YPaC3 (P4/mmm) / r2SCAN / misfit strain for the best symmetry-preserving match to diamond(001) 1.1 % / minimal coincident interface area with diamond(001) within 2% mismatch 13 Å² / lattice mismatch strain with (001) diamond for the best simple match that retains symmetry 1.1 % / film strain on (001) diamond in the best-matching simple epitaxial relationship 1.1 %